DFT results

Within PET-OMat-S (machine-learned potential), Mn2FeTe3 (space group R32) (remark: without LO-TO splitting) is found to have a top optical phonon of 173 cm-1.